Computed values

1. CaLa2ZrO6 in R-3: optB88-vdW (remark: doubtful) mean electron mass 4.12 electron masses
2. K3AuS2 in R-3c: r2SCAN meta-GGA mean electron mass 0.54 electron masses
3. BeCdSn2As4 in I-4: r2SCAN meta-GGA mean electron mass 0.05 electron masses
4. CaZn4S5 in I-4m2: r2SCAN meta-GGA mean electron mass 0.23 electron masses
5. MgBeZn2Te4 in R3m: GGA-PBEsol mean electron mass 0.12 electron masses
6. KNaAsH in P3m1: vdW-DF2 mean electron mass 0.17 electron masses
7. RbCN in Pmmn: GGA-PBEsol mean electron mass 1.16 electron masses
8. GaVO4 in F-43m: rMGGAC (remark: doubtful: the run may have ended in a false, metastable or unconverged electronic or spin state) mean electron mass 8.66 electron masses
9. Na3AuI2 in I4/mmm: GGA-PBEsol mean electron mass 0.61 electron masses
10. Ag2InBS4 in I-4: r2SCAN meta-GGA mean electron mass 0.20 electron masses
11. NaLiCdSnTe4 in I-4: GGA-PBEsol (remark: doubtful) mean electron mass 0.22 electron masses
12. CaAg2SiS4 in I-42m: r2SCAN meta-GGA mean electron mass 0.27 electron masses